Q: What does PET-OMAD-S (machine-learned potential) give for Pb3S2Se (P-3m1)?
A: The bulk modulus K is 51 GPa.

Task: estimate the GGA-PBEsol result for intermetallic Ni4CuAgAl6 (C2/m, #12).
Answer: bulk modulus K 156 GPa

Task: estimate the rVV10 result for NbHf2S3Te3 (P3m1, #156).
Answer: bulk modulus K 34 GPa

Q: What does optB88-vdW give for intermetallic CoAl2 (Fm-3m, #225)?
A: The bulk modulus K is 117 GPa.

Task: estimate the SevenNet-l3i5 (machine-learned potential) result for intermetallic SrCa2LaNi (P4/mmm, #123).
Answer: bulk modulus K 30 GPa

Task: estimate the HSE06 hybrid DFT result for La2CdCu (P4/mmm).
Answer: bulk modulus K 46 GPa

Q: What does GGA-PBEsol give for Ba3PCl3 (Pm-3m, #221)?
A: The bulk modulus K is 32 GPa.

Q: What does HSE06 hybrid DFT give for La3SbAs2 (Immm, #71)?
A: The bulk modulus K is 64 GPa.

Task: estimate the GGA-PBEsol result for BaMgAg2V2O8 (P-3).
Answer: bulk modulus K 92 GPa

Task: estimate the GGA-PBEsol result for Mg3Zn4Te7 (R3m).
Answer: bulk modulus K 43 GPa

Q: What does GGA-PBEsol give for ordered ScSb0.5As0.5 (R-3m, #166)?
A: The bulk modulus K is 82 GPa.

Q: What does PET-OMAD-S (machine-learned potential) give for NaCaCdAs (F-43m)?
A: The bulk modulus K is 36 GPa.

Task: estimate the MACE-MPA-0 (machine-learned potential) result for Na3Tl2InO6 (C2/m).
Answer: bulk modulus K 73 GPa

Q: What does GGA-PBEsol give for ScW2Si2 (scandium tungsten silicide) (P4/mbm, #127)?
A: The bulk modulus K is 194 GPa.

Q: What does GGA-PBEsol give for TaWSi2 (Amm2)?
A: The bulk modulus K is 219 GPa.

Task: estimate the PET-OMAD-S (machine-learned potential) result for MgY2O4 (magnesium yttrium oxide) (Imma, #74).
Answer: bulk modulus K 129 GPa